{"formula": "Ca4Ag2InGa", "sg": "R-3m", "case": "(11-20) surface, 13.0 Å film", "xc": "r2SCAN+SOC", "remark": "doubtful: it includes the strain energy of another functional's geometry", "surface energy γ [J/m2]": 0.70}
{"formula": "MgTa4Rh5", "sg": "No. 123", "xc": "SevenNet-l3i5 (machine-learned potential)", "elastic stiffness c44 [GPa]": 41.33, "Poisson's ratio (Hill)": 0.413, "longitudinal wave velocity of the polycrystalline aggregate [km s⁻¹]": 4.261, "polycrystalline transverse sound velocity [km s⁻¹]": 1.640, "Debye temperature from elastic constants [K]": 218.8}
{"formula": "Ta2Mn", "sg": "I4/mmm", "case": "(001) surface, 19.3 Å film", "xc": "MS-B86bl", "work function φ [eV]": 4.26}
{"formula": "CsHgBiF6", "sg": "No. 149", "case": "(11-20) facet, t_film = 12.5 Å", "xc": "PET-MAD-S 1.6 (machine-learned potential)", "surface energy γ [J/m2]": 0.17}